First-principles data

compound, space group, system, functional, computed smallest direct gap [eV]
In3Ga2PAs4, Cm, "(0 1 0)-oriented surface, 8.3 Å slab", HSE06, 1.734
Mg2HfO4, C2/m, "(010) surface, 8.2 Å film", HSE06, 3.190
BaGeAs2, I-42d, "(1 1 0)-oriented surface, 10.5 Å slab", HSE06, 1.753
Sr2GeO4, P21/m, -, HSE06, 5.361